compound; space group; system; method; remark; result
Al1 Pd2 Sn3; Pn-3m; -; MS2; doubtful: it includes the strain energy of another functional's geometry; energy of mixing from PdAl2 and PdSn2 in the Fm-3m structure 19.70 meV/atom
V5 W3; Cmmm; lattice fixed to that of Ta5W3; GGA-PBEsol; -; "electron-phonon coupling constant λ 0.979; electrons' mean free path at 300 K 2.353 nm"
Ag2 Ge1 Mg1 S4; P-42m; -; PET-OMAD-S (machine-learned potential); without LO-TO splitting; top optical phonon 352 cm-1
Bi1 Cs1 K1 Rb1; F-43m; lattice fixed to that of CsRbKSb; r²SCAN; -; calculated smallest direct gap 1.109 eV
Au4 In4 La1 Sc2 Y1; C2/m; -; GGA-PBEsol; -; lowest optical phonon at the zone centre (negative if imaginary) 24.68 cm⁻¹
Cu1 Nb4; Fmmm; -; r²SCAN; -; lowest optical phonon at the zone centre (negative if imaginary) 71.13 cm⁻¹
Sr3Bi2; P-3m1; -; AM05; doubtful: it includes the strain energy of another functional's geometry; energy of formation -0.87 eV/atom
Br3 I1 Nb2 O2; P1; +3% [010] uniaxial strain; HSE06+D3(BJ); without LO-TO splitting; top optical phonon 521 cm-1